Simulation summary

| compound | theory | remark | valence offset (film less substrate) [eV] | conduction offset (film less substrate) [eV] |
|---|---|---|---|---|
| tetragonal BaWO₄(001)/cubic Si(110) interface, lattice match 2 | r2SCAN+rVV10 with HSE06 band edges | - | -4.70 | 0.404 |
| tetragonal Na₂HgO₂(001)/hexagonal BN(0001) interface | r2SCAN+rVV10 with HSE06 band edges | - | 2.15 | -0.578 |
| orthorhombic CsS(011)/hexagonal MoSe₂(0001) interface | r2SCAN+rVV10 with HSE06 band edges | - | 0.777 | 2.08 |
| Fm-3m GeTe(110) on I4/mmm Bi2O2Se(103) | r2SCAN+rVV10 with HSE06 band edges | - | 1.64 | 0.969 |
| P-3m1 Rb2PtC2(10-10) on R-3c Al2O3(11-23), fit 2 | r2SCAN+rVV10 with HSE06 band edges | - | 2.57 | -4.14 |
| tetragonal SrS₂(001)/half-Heusler TmNiSb(100) interface | r2SCAN+rVV10 with HSE06 band edges | 4f levels left out | 0.0334 | 2.03 |
| I4/mmm XeF2(101) on F-43m TiPtGe(110) | r2SCAN+rVV10 with HSE06 band edges | - | -0.538 | 1.84 |
| Fm-3m KH(100) on Fd-3m Si(100) | r2SCAN+rVV10 with HSE06 band edges | - | -3.61 | -0.222 |